| Formula | Symmetry | System | measured | Functional | Remark | Result |
|---|---|---|---|---|---|---|
| CdSn2SSe2 | P3m1 | - | - | vdW-DF-cx | - | elastic stiffness c44 36.18 GPa; ν (Hill average) 0.311; longitudinal wave velocity of the polycrystalline aggregate 4.030 km s⁻¹; polycrystalline transverse sound velocity 2.111 km s⁻¹; θD^el 240.9 K |
| barium aluminum hafnium oxide (BaAl₂HfO₆) | P4/mmm | - | - | MACE-MPA-0+D3(BJ) (machine-learned potential) | - | elastic stiffness c44 99.31 GPa; ν (Hill average) 0.280; longitudinal wave velocity of the polycrystalline aggregate 6.570 km s⁻¹; polycrystalline transverse sound velocity 3.629 km s⁻¹; θD^el 547.7 K |
| hafnium titanium ruthenium nitride (HfTiRuN₃) | P3m1 | - | - | PET-OMAD-S (machine-learned potential) | - | elastic stiffness c44 159.4 GPa; ν (Hill average) 0.250; longitudinal wave velocity of the polycrystalline aggregate 6.768 km s⁻¹; polycrystalline transverse sound velocity 3.909 km s⁻¹; θD^el 598.6 K |
| L12 Fe3Pd | Pm-3m | - | - | PBEsol | - | elastic stiffness c44 78.17 GPa; maximum local spin moment 2.664 μB; ν (Hill average) 0.398 |
| ordered Cd₂Ge₀.₅Si₀.₅O₄ | P3m1 | - | - | SevenNet-l3i5 (machine-learned potential) | - | elastic stiffness c44 35.49 GPa; ν (Hill average) 0.392; longitudinal wave velocity of the polycrystalline aggregate 4.659 km s⁻¹; polycrystalline transverse sound velocity 1.964 km s⁻¹; θD^el 273.1 K |
| BiSbSe₃ | R3m | - | - | PET-MAD-S 1.6+D3(BJ) (machine-learned potential) | - | elastic stiffness c44 21.97 GPa |
| GaAlAs2 | P3m1 | on the lattice of GaAlP2 | - | PET-MAD-S 1.6 (machine-learned potential) | - | elastic stiffness c44 31.23 GPa; ν (Hill average) 0.338; longitudinal wave velocity of the polycrystalline aggregate 5.776 km s⁻¹; polycrystalline transverse sound velocity 2.859 km s⁻¹; θD^el 349.4 K |
| zirconium niobium carbide (ZrNbC₂) | P4/mmm | - | - | PET-MAD-S 1.6 (machine-learned potential) | - | elastic stiffness c44 140.0 GPa; ν (Hill average) 0.222; longitudinal wave velocity of the polycrystalline aggregate 8.142 km s⁻¹; polycrystalline transverse sound velocity 4.867 km s⁻¹; θD^el 698.8 K |
| Ti₅NbC₃N₃ | P3m1 | - | - | MACE-MPA-0 (machine-learned potential) | - | elastic stiffness c44 196.7 GPa |
| Ba₃S₂Se | P6̄m2 | - | - | PET-MAD-S 1.6 (machine-learned potential) | - | elastic stiffness c44 23.68 GPa; ν (Hill average) 0.273; longitudinal wave velocity of the polycrystalline aggregate 3.978 km s⁻¹; polycrystalline transverse sound velocity 2.224 km s⁻¹; θD^el 227.2 K |
| lutetium yttrium oxide (LuYO₃) | P3m1 | - | - | PBEsol | - | elastic stiffness c44 91.64 GPa; ν (Hill average) 0.358; longitudinal wave velocity of the polycrystalline aggregate 5.271 km s⁻¹; polycrystalline transverse sound velocity 2.482 km s⁻¹; θD^el 356.3 K |
| CdInAlO4 | R3m | - | - | MACE-MPA-0 (machine-learned potential) | - | elastic stiffness c44 30.21 GPa; ν (Hill average) 0.366; longitudinal wave velocity of the polycrystalline aggregate 5.796 km s⁻¹; polycrystalline transverse sound velocity 2.661 km s⁻¹; θD^el 382.8 K |
| rock-salt TiN | Fm-3m | - | C44 = 163 GPa (cubic) | PBE | - | elastic stiffness c44 162.8 GPa |
| NaLaTi2O6 | P4/mmm | - | - | MACE-MPA-0 (machine-learned potential) | - | elastic stiffness c44 86.47 GPa; ν (Hill average) 0.284; longitudinal wave velocity of the polycrystalline aggregate 8.029 km s⁻¹; polycrystalline transverse sound velocity 4.411 km s⁻¹; θD^el 640.1 K |
| B2 TiRu | Pm3̄m | - | - | PBEsol | - | elastic stiffness c44 93.07 GPa; ν (Hill average) 0.287; longitudinal wave velocity of the polycrystalline aggregate 6.676 km s⁻¹; polycrystalline transverse sound velocity 3.649 km s⁻¹; θD^el 501.0 K |
| rock-salt HfN | Fm-3m | - | C44 = 150 GPa (rock salt), Poisson's ratio = 0.25 (cubic), Debye temperature = 421 K (B1, calorimetric, computed per mole of metal atoms only, low-temperature specific heat) | PBE | - | elastic stiffness c44 123.0 GPa; ν (Hill average) 0.253; longitudinal wave velocity of the polycrystalline aggregate 5.919 km s⁻¹; polycrystalline transverse sound velocity 3.404 km s⁻¹; θD^el 497.5 K |
| silver vanadium sulfide (AgVS₃) | R3c | - | - | PBEsol | doubtful | elastic stiffness c44 14.16 GPa; ν (Hill average) 0.372; longitudinal wave velocity of the polycrystalline aggregate 4.689 km s⁻¹; polycrystalline transverse sound velocity 2.118 km s⁻¹; θD^el 272.1 K |
| L10 FePd | - | - | - | EAM (force field) | - | elastic stiffness c44 85.22 GPa |
| MnFeCo₃Ni₃ intermetallic | P4mm | - | - | PET-OMat-S (machine-learned potential) | - | elastic stiffness c44 123.7 GPa |
| niobium tungsten carbide (NbWC) | P3m1 | - | - | SevenNet-l3i5 (machine-learned potential) | - | elastic stiffness c44 88.40 GPa; ν (Hill average) 0.347; longitudinal wave velocity of the polycrystalline aggregate 5.128 km s⁻¹; polycrystalline transverse sound velocity 2.484 km s⁻¹; θD^el 347.7 K |
| strontium zirconium vanadium oxide (Sr₂ZrVO₆) | P4/mmm | - | - | PET-OMat-S (machine-learned potential) | - | elastic stiffness c44 81.88 GPa |
| LiInSeTe | P3m1 | - | - | MACE-MPA-0 (machine-learned potential) | - | elastic stiffness c44 8.99 GPa; ν (Hill average) 0.324; longitudinal wave velocity of the polycrystalline aggregate 2.986 km s⁻¹; polycrystalline transverse sound velocity 1.525 km s⁻¹; θD^el 174.7 K |
| Ga2AlSb3 | P3m1 | - | - | SevenNet-0 (machine-learned potential) | - | elastic stiffness c44 15.42 GPa; ν (Hill average) 0.332; empirically estimated Vickers hardness 2.506 GPa; longitudinal wave velocity of the polycrystalline aggregate 3.678 km s⁻¹; polycrystalline transverse sound velocity 1.844 km s⁻¹; θD^el 197.8 K |
| Zr10AlPb6Sn | P-31m | - | - | MACE-MPA-0 (machine-learned potential) | - | elastic stiffness c44 56.41 GPa; ν (Hill average) 0.264; longitudinal wave velocity of the polycrystalline aggregate 4.513 km s⁻¹; polycrystalline transverse sound velocity 2.555 km s⁻¹; θD^el 297.6 K |